Computed values

Task: estimate the GGA-PBEsol result for W2Ir3Co3 [P-6m2] (+1.5% biaxial strain in the (11-20) plane, other dimensions held).
Answer: DOS within ~0.2 eV of E_F 0.722 states/eV per atom, electron spin polarization in an energy window around E_F 11.34 %, largest on-site spin moment 0.624 Bohr magnetons, elastic strain energy 13.83 meV per atom and average in-plane stress (tensile positive) 11.15 GPa